| Compound | Symmetry | Theory | Result |
|---|---|---|---|
| orthorhombic MoY3O7 | C222_1 | r2SCAN+U | VB effective density of states at 300 K 1.3e+20 per cm³; E(VB) − E(VB−1) in the spin channel of the valence-band maximum 0.13 eV; separation of the valence-band edges of the two spin channels 1.14 eV |
| Cu2Mn3Ti(PO4)6 | P1 | r2SCAN+U | Pugh ratio (K/G) 2.14; longitudinal elastic wave velocity (vl) 6.75 km s⁻¹; speed of sound (transverse waves) 3.62 km s⁻¹; mean sound velocity vm 4.05 km s⁻¹; θ_Debye 528 K; κph,min 1.5 W/(m K) |